Formula, Case, Theory, Remark, Result
monoclinic ZrO2, "nickel atom occupying a zirconium lattice site (Ni_Zr), charge -1, spin 1/2, about C1 symmetry, nucleus: O with 3 Zr at 2.10 to 2.21 Å and 1 Ni at 2.17 Å, 2.17 Å from the atom with the most spin", HSE, -, principal ¹⁷O hyperfine value (smallest in size) -35.4 MHz; principal ¹⁷O hyperfine value (middle in size) -35.6 MHz; principal ¹⁷O hyperfine value (largest in size) -65.6 MHz; core-polarization part of the isotropic ¹⁷O hyperfine coupling 7.30 MHz
H-covered Ge(100)-(2×1) at 1 ML (one H per dimer atom), "reaction Ge-H* + ZrCl4 → Ge-ZrCl3* + HCl (ligand exchange on a hydrogen-ended surface), lateral cell area of 1.28 nm²", transition-state theory on rev-vdW-DF2//r2SCAN+rVV10, not checked against measurements; the products lie above the transition state, "log10 of the rate constant of crossing the barrier in s⁻¹ (from the adsorbed state, 300 °C) 1.7; log10 of the rate constant of crossing the barrier in s⁻¹ (from the adsorbed state, 400 °C) 3.4"